First-principles data

Nb2PdS4Se2 (space group C2/m), substitutional gold on the palladium site, 1 out of 5 | optB86b-vdW | density of states within about 0.4 eV of the Fermi level 0.197 states/eV per atom
CoV5 (010) surface (space group Cmmm), d_slab = 12.2 Å | DFT (PBEsol) | surface energy 3.2 J/m²
Ge2Ta3 (100) surface (space group P4/mbm), d_slab = 13.6 Å | HSE03 | work function 4.4 eV
Al2InP2Sb (space group P3m1) | SevenNet-0 (machine-learned potential) | energy of formation -0.3 eV per atom
monoclinic As2Se3, substitutional lead on the arsenic site (site 2 of 2), 1 out of 16 | HSE06+D3(BJ) | calculated widest gap near the Fermi level 1.598 eV | calculated gap between filled and empty levels 0.000 eV [observed: undoped As2Se3 (monoclinic, P21/c): optical gap 2.0 eV (single crystal, 10 K, direct-transition fit to absorption edge)]
Rb2ReFCl5 (space group I4mm), Br substituting for Cl (site 1 of 2), 1 in 20 | hybrid DFT (HSE06) | calculated widest gap near the Fermi level 2.807 eV | calculated gap between filled and empty levels 2.807 eV | net spin moment of the cell 12 μB | largest spin moment on one atom 1.662 μB
LaNiRhSn2 (space group P4/nmm), (100) surface, 4.4 Å film | hybrid DFT (HSE06) | calculated band gap 0.0 eV
Fe3VZr2 (space group R-3m), substitutional tungsten on the zirconium site, 1 out of 8 | r²SCAN+rVV10 (remark: doubtful) | density of states within about 0.4 eV of the Fermi level 0.770 states/eV per atom | spin polarisation near the Fermi level 18.10 % | net spin moment of the cell 17.56 μB | largest spin moment on one atom 2.404 μB
BaSiTe3 (space group P-1) | DFT (PBEsol) | bulk modulus 17 GPa
antiferroelectric CKN (001) surface, d_slab = 5.3 Å | r²SCAN+rVV10 (remark: doubtful: it includes the strain energy of another functional's geometry) | surface energy 0.3 J/m²
In2Pt9Zn (space group P4/mmm), neutral platinum antisite on the indium site, 24-atom supercell, elemental reference states | DFT (PBEsol) | defect formation energy 1.8 eV
Al4CaIr2Rh (space group R-3m), substitutional ruthenium on the iridium site, x_Ru = 25% | DFT (r2SCAN) | lattice constant a 4.201 Å | lattice constant c 26.25 Å | mean distance from the doped site to its 10 nearest neighbours 2.694 Å | change in volume per atom -0.009 %
Mn4Fe2PbSi (space group P-4m2) | SOGGA11 (remark: doubtful) | net moment 0.5 μB per atom
ordered In0.6Ga0.4As0.8Sb0.2 (010) surface (space group Cm), d_slab = 6.4 Å | hybrid DFT (HSE06) | electron affinity 4.4 eV
CdO4U (space group Cmmm), neutral uranium antisite on the cadmium site, periodic cell with 24 atoms | hybrid DFT (HSE06) | calculated gap between filled and empty levels 0.020 eV | net spin moment of the cell 4 μB | largest spin moment on one atom 1.083 μB
ordered In0.5Ga0.5As (space group P-4m2), neutral indium antisite on the gallium site, 32-atom supercell, elemental reference states | DFT (PBEsol) | defect formation energy 0.2 eV